[r²SCAN] Br5ClCs2Sn (space group I4mm): energy of mixing from Cs2SnCl6 and Cs2SnBr6 in the Fm-3m structure = 2.489 meV/atom